Calculated properties

formula & system & method & remark & result \\
\hline
Mo(110) (clean surface) & ordered monolayer of the carboxylic acid C8H8O2 (R-COOH → RCOO* + ½ H2, R = benzyl), 4.09 molecules per nm², 2 per cell & r2SCAN+rVV10 on rev-vdW-DF2 geometries & not checked against measurements; a carboxylate has bent over, and binds through its carbon too & reaction energy per molecule (from the uncoated surface and the gas, negative if favourable) -2.85 eV \\
Mo-N bond breaking by aqueous H3PO4 etchant on surface-oxidized Mo nitride (surface cluster model MoO2(OH)-NHMoO2OH) & 3 further explicit waters, etchant at 1 mol/L, a path on which the metal first binds the new group & LC-ωPBE-D3(BJ)/SMD//B3LYP-D4 & this method missed its lab check; in ωB97M-V/SMD it lies below a neighboring minimum, so is no barrier from that side; includes the metal's uptake of water; the metal may hold too few waters; forms with a further bridge, which can be much lower, were left out & Gibbs energy of the second transition state relative to the separated reactants (H transfer, 25 °C) -27.6 kJ/mol \\
amorphous Ta2O5 with 4.7 OH/nm² & reaction O-H* + O-AlCl2* → (O)2AlCl* + HCl (later ligand exchange; following O-H* + AlCl3 → O-AlCl2* + HCl; the grafted Al is bonded to one O and two OH of the surface), 1.27 nm² cell & rev-vdW-DF2//r2SCAN+rVV10 & not checked against measurements; one patch of a glass that a learned potential made & reaction energy (to the separated products) 1.27 eV; reaction energy (to the adsorbed products, before desorption) 0.99 eV; desorption energy of the gaseous product 0.28 eV \\
thermal ALD of Rh on Rh(100) from Rh(acac)(CO)2, then H2 & doses: 10 Pa for 2 s then 100 Pa for 10 s, with 5 s purges, acac: acetylacetonate & a mean-field microkinetic model on RPBE//rev-vdW-DF2 (worse than guessing on published processes) & this model missed its lab check; the model has no sink for the precursor's carbon, so any that stays limits growth; saturation is unsure, as dense layers rebuild the surface; no growth of Rh, with solid C favoured; that may be false, as this functional puts deposition too far uphill & net Rh growth per cycle (100 °C) 0.012 atoms/nm²; net Rh growth per cycle (200 °C) 0.048 atoms/nm²; net Rh growth per cycle (300 °C) 0.036 atoms/nm²; net Rh growth per cycle (400 °C) 0.024 atoms/nm² \\